Computed values

Zr₆ZnSn₂ (space group P6̄2m, hexagonal)
functional: r²SCAN
formation enthalpy: -0.4 eV atom⁻¹

CsNpS3 (space group Pm-3m)
functional: r2SCAN+rVV10
formation enthalpy: -1.5 eV atom⁻¹

TlPu(CO₃)₂ (space group C2/c, monoclinic)
functional: r²SCAN
formation enthalpy: -2.0 eV atom⁻¹

Y₄NiGa₃ (space group Pmm2, orthorhombic)
functional: r²SCAN
formation enthalpy: -0.6 eV atom⁻¹

La3Ag9Ga2 (space group Immm)
functional: r²SCAN
formation enthalpy: -0.3 eV atom⁻¹

La₃Ag₃Sb₄ (space group I4̄3d, cubic)
functional: r2SCAN+rVV10
formation enthalpy: -0.9 eV atom⁻¹

Na₁₁Zn₂O₈ (space group Pmm2, orthorhombic)
functional: r²SCAN
formation enthalpy: -1.4 eV atom⁻¹

KTl₂WCl₈ (space group P2/m, monoclinic)
functional: r2SCAN+U+rVV10
formation enthalpy: -1.2 eV atom⁻¹

Ba₅AgZn₄ (space group P4/mmm, tetragonal)
functional: r²SCAN
formation enthalpy: -0.2 eV atom⁻¹

PuH2Cl8 (space group P-1)
functional: r2SCAN+rVV10
formation enthalpy: -1.1 eV atom⁻¹

KNa₄FeO₄ (space group Pbca, orthorhombic)
functional: r2SCAN+U
formation enthalpy: -1.6 eV atom⁻¹

K₂TlCuBr₄ (space group Cmcm, orthorhombic)
functional: r2SCAN+rVV10
formation enthalpy: -1.3 eV atom⁻¹

RbCuMnSe₂S (space group P2₁/m, monoclinic)
functional: r²SCAN
formation enthalpy: -0.8 eV atom⁻¹

Sc3Mn8Al (space group P1)
functional: r²SCAN
formation enthalpy: -0.1 eV atom⁻¹

La₂Pd₄P₃ (space group I4̄m2, tetragonal)
functional: r²SCAN
formation enthalpy: -1.2 eV atom⁻¹

Cs3HgH5 (space group I4/mcm)
functional: r²SCAN
formation enthalpy: -0.2 eV atom⁻¹

zinc telluride (space group P4₂/mnm, tetragonal)
functional: r2SCAN+rVV10
formation enthalpy: -0.5 eV atom⁻¹
experiment: ZnTe (F-43m): formation enthalpy = -28.1 kcal/mol (298 K)

HfMn (space group Fd3̄m, cubic)
functional: r²SCAN
formation enthalpy: -0.1 eV atom⁻¹

SrCuZn₂ (space group R3m, rhombohedral)
functional: r²SCAN
formation enthalpy: -0.2 eV atom⁻¹

IrCu₅Al₆ (space group Immm, orthorhombic)
functional: r²SCAN
formation enthalpy: -0.4 eV atom⁻¹

YTiIr₂Al (space group I4̄m2, tetragonal)
functional: r²SCAN
formation enthalpy: -1.0 eV atom⁻¹

SrPd₂Ag₁₀ (space group Fmmm, orthorhombic)
functional: r²SCAN
formation enthalpy: -0.1 eV atom⁻¹

Pd₄Pt₂Zn (space group C2/m, monoclinic)
functional: r²SCAN
formation enthalpy: -0.2 eV atom⁻¹

NH₄CuPO₄·H₂O (space group Pmn2₁, orthorhombic)
functional: r2SCAN+U+rVV10
formation enthalpy: -1.2 eV atom⁻¹

Mg₈In₃Ga₂ (space group Cmmm, orthorhombic)
functional: r²SCAN
formation enthalpy: -0.1 eV atom⁻¹

LaAgZnIn (space group F4̄3m, cubic)
functional: r²SCAN
formation enthalpy: -0.4 eV atom⁻¹

ScSe₂ (space group P1̄, triclinic)
functional: r2SCAN+rVV10
formation enthalpy: -1.5 eV atom⁻¹

HoMg₂ (space group P6₃/mmc, hexagonal)
functional: r²SCAN
formation enthalpy: -0.1 eV atom⁻¹

NaLiCuBr₃ (space group P2₁/m, monoclinic)
functional: r²SCAN
formation enthalpy: -1.3 eV atom⁻¹

AgCu₃Cl₄ (space group I4̄2m, tetragonal)
functional: r²SCAN
formation enthalpy: -0.6 eV atom⁻¹

TlEuMo2O8 (space group Pbcn)
functional: r²SCAN
formation enthalpy: -2.3 eV atom⁻¹

PdC₁₀N₂H₈Cl₄ (space group P1̄, triclinic)
functional: r2SCAN+rVV10
formation enthalpy: -0.1 eV atom⁻¹